Task: estimate the PBE+D3(BJ) result for trigonal Ge1 S1 Se1 (P3m1, trigonal) (+2% strain applied along the [11-20] axis).
Answer: volume per atom 20.9 A^3/atom

Q: What does PBEsol give for W2MoGe2Si4 (C2/m)?
A: The volume per atom is 13.9 A^3/atom.